Q: What does detailed balance with unit sticking on r2SCAN+rVV10//rev-vdW-DF2 give for atomic Br adsorbed on N/Ti-terminated TiN(100) (remark: the same calculation in rev-vdW-DF2 missed its lab check on binding energies)?
A: The log10 of the thermal desorption rate constant k_des in s⁻¹ at 200 °C is -25.8, the log10 of the thermal desorption rate constant k_des in s⁻¹ at 300 °C is -18.9 and the log10 of the thermal desorption rate constant k_des in s⁻¹ at 400 °C is -14.1.

Q: What does detailed balance with unit sticking on rev-vdW-DF2 give for SiF3I on (010)-oriented NiSi with a mixed Ni/Si terminating layer (crystal axes chosen so that b < a < c) (remark: this method missed its lab check on binding energies)?
A: The log10 of the thermal desorption rate constant k_des in s⁻¹ at 200 °C is 12.4, the log10 of the thermal desorption rate constant k_des in s⁻¹ at 300 °C is 12.9 and the log10 of the thermal desorption rate constant k_des in s⁻¹ at 400 °C is 13.3.

Task: estimate the detailed balance with unit sticking on r2SCAN+rVV10//rev-vdW-DF2 result for Al(N(CH3)2)F2 on the Al-terminated γ-TiAl(110) surface (remark: the same calculation in rev-vdW-DF2 missed its lab check on binding energies; the slab's lower magnetic state isn't used).
Answer: log10 of the thermal desorption rate constant k_des in s⁻¹ at 200 °C -10.9, log10 of the thermal desorption rate constant k_des in s⁻¹ at 300 °C -5.8 and log10 of the thermal desorption rate constant k_des in s⁻¹ at 400 °C -2.3

Task: estimate the detailed balance with unit sticking on r2SCAN+rVV10//rev-vdW-DF2 result for SiCl2I2 adsorbed on Si-terminated ZrSi2(021) (axes c < a < b) (remark: the same calculation in rev-vdW-DF2 missed its lab check on binding energies).
Answer: log10 of the thermal desorption rate constant k_des in s⁻¹ at 200 °C 10.3, log10 of the thermal desorption rate constant k_des in s⁻¹ at 300 °C 11.3 and log10 of the thermal desorption rate constant k_des in s⁻¹ at 400 °C 11.9

Task: estimate the detailed balance with unit sticking on r2SCAN+rVV10//rev-vdW-DF2 result for CoCp(CO)2 adsorbed on Co/Si-terminated CoSi2(110) (remark: the same calculation in rev-vdW-DF2 missed its lab check on binding energies).
Answer: log10 of the thermal desorption rate constant k_des in s⁻¹ at 200 °C -3.9, log10 of the thermal desorption rate constant k_des in s⁻¹ at 300 °C -0.1 and log10 of the thermal desorption rate constant k_des in s⁻¹ at 400 °C 2.6

Q: What does detailed balance with unit sticking on r2SCAN+rVV10//rev-vdW-DF2 give for MoCl3 bound to the silicon-terminated (10-11) face of hexagonal-phase MoSi2 (remark: the same calculation in rev-vdW-DF2 missed its lab check on binding energies; the surface itself rearranges; some starts fell apart, so it may be short-lived)?
A: The log10 of the thermal desorption rate constant k_des in s⁻¹ at 200 °C is -18.6, the log10 of the thermal desorption rate constant k_des in s⁻¹ at 300 °C is -12.2 and the log10 of the thermal desorption rate constant k_des in s⁻¹ at 400 °C is -7.7.

Q: What does detailed balance with unit sticking on r2SCAN+rVV10//rev-vdW-DF2 give for AlF2I on Al/Rh-terminated RhAl(110) (remark: the same calculation in rev-vdW-DF2 missed its lab check on binding energies; a pose with a barely broken bond is lower; some starts fell apart, so it may be short-lived)?
A: The log10 of the thermal desorption rate constant k_des in s⁻¹ at 200 °C is -6.0, the log10 of the thermal desorption rate constant k_des in s⁻¹ at 300 °C is -1.9 and the log10 of the thermal desorption rate constant k_des in s⁻¹ at 400 °C is 0.9.

Q: What does detailed balance with unit sticking on optB88-vdW//rev-vdW-DF2 give for the HI adsorbate on the Si termination of TiSi(210) (axis convention b < c < a) (remark: the same calculation in rev-vdW-DF2 missed its lab check on binding energies)?
A: The log10 of the thermal desorption rate constant k_des in s⁻¹ at 200 °C is 8.0, the log10 of the thermal desorption rate constant k_des in s⁻¹ at 300 °C is 9.2 and the log10 of the thermal desorption rate constant k_des in s⁻¹ at 400 °C is 10.0.

Q: What does detailed balance with unit sticking on optB88-vdW//rev-vdW-DF2 give for SiBr3N(CH3)2 adsorbed on Si-terminated NbSi2(10-12) (remark: the same calculation in rev-vdW-DF2 missed its lab check on binding energies)?
A: The log10 of the thermal desorption rate constant k_des in s⁻¹ at 200 °C is 9.9, the log10 of the thermal desorption rate constant k_des in s⁻¹ at 300 °C is 11.3 and the log10 of the thermal desorption rate constant k_des in s⁻¹ at 400 °C is 12.2.

Q: What does detailed balance with unit sticking on rev-vdW-DF2 give for CH4 on the (111) surface of rhodium (remark: this method missed its lab check on binding energies)?
A: The log10 of the thermal desorption rate constant k_des in s⁻¹ at 200 °C is 11.2, the log10 of the thermal desorption rate constant k_des in s⁻¹ at 300 °C is 11.3 and the log10 of the thermal desorption rate constant k_des in s⁻¹ at 400 °C is 11.3.

Task: estimate the detailed balance with unit sticking on optB88-vdW//rev-vdW-DF2 result for tmeda adsorbed on Si-terminated NiSi2(111) (tmeda: tetramethylethylenediamine) (remark: the same calculation in rev-vdW-DF2 missed its lab check on binding energies).
Answer: log10 of the thermal desorption rate constant k_des in s⁻¹ at 200 °C 3.4, log10 of the thermal desorption rate constant k_des in s⁻¹ at 300 °C 6.1 and log10 of the thermal desorption rate constant k_des in s⁻¹ at 400 °C 7.9

Task: estimate the detailed balance with unit sticking on rev-vdW-DF2 result for Al(C2H5)2(dmap) adsorbed on Al/Ni-terminated NiAl(110) (dmap: 1-dimethylamino-2-propoxide) (remark: this method missed its lab check on binding energies).
Answer: log10 of the thermal desorption rate constant k_des in s⁻¹ at 200 °C 1.5, log10 of the thermal desorption rate constant k_des in s⁻¹ at 300 °C 4.6 and log10 of the thermal desorption rate constant k_des in s⁻¹ at 400 °C 6.7

Q: What does detailed balance with unit sticking on RPBE//rev-vdW-DF2 give for CH3CH(CH3)OH on the Si/Ti-terminated C54 TiSi2(131) surface (a < b < c setting) (remark: the same calculation in rev-vdW-DF2 missed its lab check on binding energies)?
A: The log10 of the thermal desorption rate constant k_des in s⁻¹ at 200 °C is 9.0, the log10 of the thermal desorption rate constant k_des in s⁻¹ at 300 °C is 10.2 and the log10 of the thermal desorption rate constant k_des in s⁻¹ at 400 °C is 11.0.

Task: estimate the detailed balance with unit sticking on rev-vdW-DF2 result for C2H2 adsorbed on Ru(10-15) (remark: this method missed its lab check on binding energies).
Answer: log10 of the thermal desorption rate constant k_des in s⁻¹ at 200 °C -18.7, log10 of the thermal desorption rate constant k_des in s⁻¹ at 300 °C -12.5 and log10 of the thermal desorption rate constant k_des in s⁻¹ at 400 °C -8.2

Q: What does detailed balance with unit sticking on r2SCAN+rVV10//rev-vdW-DF2 give for I* on Si-terminated HfSi(210) (lattice constants b < c < a) (remark: the same calculation in rev-vdW-DF2 missed its lab check on binding energies)?
A: The log10 of the thermal desorption rate constant k_des in s⁻¹ at 200 °C is -17.4, the log10 of the thermal desorption rate constant k_des in s⁻¹ at 300 °C is -12.0 and the log10 of the thermal desorption rate constant k_des in s⁻¹ at 400 °C is -8.1.

Q: What does detailed balance with unit sticking on rev-vdW-DF2 give for NH3 adsorbed on Al-terminated Al3Ti(110) (remark: this method missed its lab check on binding energies)?
A: The log10 of the thermal desorption rate constant k_des in s⁻¹ at 200 °C is 7.0, the log10 of the thermal desorption rate constant k_des in s⁻¹ at 300 °C is 8.3 and the log10 of the thermal desorption rate constant k_des in s⁻¹ at 400 °C is 9.2.